DFT results

Compound; Symmetry; System; Theory; Remark; Result
GaTi4C2; Cmcm, orthorhombic; -; DFT (PBEsol); -; electronic DOS in a window of about ±0.4 eV centered on the Fermi energy 0.530 states/eV per atom
Mo3TaS7Te; P3m1, trigonal; antimony atom occupying a sulfur lattice site (Sb_S) (site 1 of 7), 1 out of 28; HSE06+D3(BJ); -; electronic DOS in a window of about ±0.4 eV centered on the Fermi energy 0.115 states/eV per atom
V8Ti2GeSi5; P1, triclinic; neutral hydrogen interstitial (H_i), 32-atom simulation cell; r2SCAN+SOC; -; electronic DOS in a window of about ±0.4 eV centered on the Fermi energy 0.707 states/eV per atom
Bi8PbInAl2Sr4; Pmm2, orthorhombic; -; HSE06 hybrid DFT; -; electronic DOS in a window of about ±0.4 eV centered on the Fermi energy 0.381 states/eV per atom
Mo3VSe8; Pmm2; neutral Mo vacancy (site 3 of 3), 24-atom cell; rVV10; -; electronic DOS in a window of about ±0.4 eV centered on the Fermi energy 0.693 states/eV per atom
ZrPd2Si2; I4/mmm; -; DFT-LDA; -; electronic DOS in a window of about ±0.4 eV centered on the Fermi energy 0.507 states/eV per atom
NbTa2Hf3N6; P3m1, trigonal; neutral vacant niobium site (Va_Nb), 48-atom simulation cell; HISS; -; electronic DOS in a window of about ±0.4 eV centered on the Fermi energy 0.172 states/eV per atom
CuRhV6; Pm-3, cubic; neutral oxygen interstitial (O_i), 32-atom simulation cell; HSE12s; -; electronic DOS in a window of about ±0.4 eV centered on the Fermi energy 0.722 states/eV per atom
BaGa; I4/mmm; Sn substituting for Ga, 25% Sn; HSE06 hybrid DFT; doubtful: the cells may differ in a second way, such as a distortion that only some of them made, so their differences needn't come from the stated change; electronic DOS in a window of about ±0.4 eV centered on the Fermi energy 0.502 states/eV per atom
MnScSi; P4/nmm, tetragonal; -; r2SCAN+rVV10; -; "electronic DOS in a window of about ±0.4 eV centered on the Fermi energy 0.612 states/eV per atom; spin polarization around the Fermi energy -10.04 %; maximum atom-resolved spin moment 2.571 μB"
SnZn8Cu4; C2/m, monoclinic; -; SCAN+rVV10; -; electronic DOS in a window of about ±0.4 eV centered on the Fermi energy 0.279 states/eV per atom
La3B4; Immm, orthorhombic; neutral vacant boron site (Va_B) (site 1 of 2), 35-atom simulation cell; r2SCAN meta-GGA; -; electronic DOS in a window of about ±0.4 eV centered on the Fermi energy 0.644 states/eV per atom
NiPt4RuGe4; Amm2, orthorhombic; -; rVV10; -; electronic DOS in a window of about ±0.4 eV centered on the Fermi energy 0.483 states/eV per atom
GaMg8; I4/mmm, tetragonal; -; r2SCAN meta-GGA; -; electronic DOS in a window of about ±0.4 eV centered on the Fermi energy 0.367 states/eV per atom
CrRu5Si4; P4/mmm; -; r2SCAN+rVV10; not the ground state; "electronic DOS in a window of about ±0.4 eV centered on the Fermi energy 0.334 states/eV per atom; spin polarization around the Fermi energy 51.58 %; maximum atom-resolved spin moment 2.671 μB"
RuCaBa2O6; I4/m, tetragonal; sulfur atom occupying an oxygen lattice site (S_O) (site 1 of 2), 16.7% S-doped; DFT (PBEsol); not the ground state; "electronic DOS in a window of about ±0.4 eV centered on the Fermi energy 0.455 states/eV per atom; spin polarization around the Fermi energy 52.25 %; total spin magnetic moment of the cell 1.997 μB; maximum atom-resolved spin moment 0.979 μB"